Computed values

We ran r²SCAN on NbTaO2N2 (P2_1) and found that its theoretical direct band gap is 2.27 eV.